Computed values

The band of the C-H stretch of CH2 bonded to C and N (the higher in wavenumber of 2 such; one mode per cell) at the reacting site after the step O-H* + Hf(NEtMe)4 → O-Hf(NEtMe)3* + HNEtMe on Q³ α-cristobalite SiO2(101) surface (4.9 SiOH nm⁻²) (1.6 nm² surface cell) was studied in rev-vdW-DF2 (remark: such values missed their lab check in r2SCAN+rVV10; the product may have lower forms), where its ω_harm equals 2945 cm⁻¹.
Within HSE06 at r2SCAN's lattice, the C_Si–Ga_Si center in Si-I (charge -1, C3v symmetry, local vibrational mode: the 2nd highest of 2) is found to have a harmonic wavenumber for a supercell of 64 lattice sites with single-k-point sampling of 558 cm⁻¹.